Simulation summary

At the r2SCAN level, a neutral vacant Sr site in Sr₂Au₃Ga₂ in Cmcm, #63 (in the strontium-rich limit) shows a defect formation energy of 2.44 eV.